First-principles data

Crystal & Case & Theory & Remark & Most stable defect charge state at the valence-band edge of 4H-SiC [e] & Equilibrium defect charge with EF aligned to the bottom of the conduction band of 4H-SiC [e] \\
\hline
C on Si's site near the interface of SiO2 on 4H-SiC(1-100) & 2.0 Å into the 4H-SiC from interface 1, at a site bonded to 4 C & TASK & one site in one model; shallow levels aren't counted & 1 & -1 \\